Calculated properties

We ran HSE06 on Ca2PdBi2 (C2/m) and found that its computed band gap Eg is 0.0 eV. We ran HSE06 on sinhalite (AlBMgO4) and found that its computed band gap Eg is 8.3 eV.